DFT results

According to rev-vdW-DF2, the reaction Ir(acac)(CO)2* → Ir(acac)(CO)* + CO* on Ir(211) precovered with 5.5 H per nm² (1.82 nm² cell, acac: acetylacetonate) has a Ir-C distance in the transition state (breaking bond) of 2.23 Å, a magnitude of the transition state's imaginary frequency (rigid slab) of 75 cm-1, a net Bader charge on the adsorbate in the transition state of -0.18 e and a zero-point correction to the forward barrier of -0.01 eV.